Calculated properties

[r²SCAN+rVV10] corundum-type O₃Ti₂: asymmetry η of the gradient at Ti = 0.00, quadrupole coupling of ⁴⁹Ti = 16.70 MHz
[r²SCAN+rVV10] hexagonal BaSe₃Ti: asymmetry η of the gradient at Ti = 0.00, quadrupole coupling of ⁴⁹Ti = 14.63 MHz
[r²SCAN+rVV10] Ba₂NbS₆Ti (P3̄m1, no. 164): asymmetry η of the gradient at Ti = 0.00, quadrupole coupling of ⁴⁹Ti = 27.45 MHz